We ran M06-SX on a neutral Cs-site vacancy (5-fold site) in Cs3MnO3 (space group #1) (28-atom simulation cell) and found that its computed widest gap in the density of states around E_F is 2.738 eV, its computed gap between the highest occupied and lowest unoccupied levels is 2.738 eV, its total spin moment per cell is 1 Bohr magnetons and its max. atomic spin moment m_s is 3.696 Bohr magnetons.
We ran r²SCANh on InGa4P2As3 (space group I-4m2) and found that its computed widest gap in the density of states around E_F is 1.611 eV and its computed gap between the highest occupied and lowest unoccupied levels is 1.611 eV.
We ran GFN1-xTB (tight binding) on a substitutional Sb impurity at the Si site (site 2 of 7) in 21R-SiC (Sb doping level: 14.3%) (remark: doubtful) and found that its computed widest gap in the density of states around E_F is 1.348 eV. Experiment gives undoped SiC (21R, R3m) a band gap of 2.86 eV (exciton energy gap, at 4.2 or 6 K).
We ran hybrid DFT (HSE06) on a neutral H interstitial in TlSe-type KInS2 (32-atom simulation cell) and found that its computed widest gap in the density of states around E_F is 2.802 eV and its computed gap between the highest occupied and lowest unoccupied levels is 0.000 eV.
When a substitutional vanadium impurity at the Y site in fergusonite YNbO4 (1 out of 8) is calculated with DFT (r2SCAN), the computed widest gap in the density of states around E_F is 1.545 eV and the computed gap between the highest occupied and lowest unoccupied levels is 1.545 eV. As measured, undoped YNbO4 (C2/c) has a band gap of 4.1 eV.
When YAuO2 (space group P63/mmc) is calculated with HSE06@PBE, the computed widest gap in the density of states around E_F is 3.484 eV and the computed gap between the highest occupied and lowest unoccupied levels is 3.484 eV.
We ran hybrid DFT (HSE06) on a neutral Pb-site vacancy (next to 4 Se and 2 Te) in Pb6SSe2Te3 (space group #1) (24-atom simulation cell) and found that its computed widest gap in the density of states around E_F is 0.858 eV and its computed gap between the highest occupied and lowest unoccupied levels is 0.000 eV.
When chalcopyrite CuAlTe2 is calculated with CAM-B3LYP, the computed widest gap in the density of states around E_F is 4.873 eV and the computed gap between the highest occupied and lowest unoccupied levels is 4.873 eV. Measurements on it find a band gap of 2.06 eV.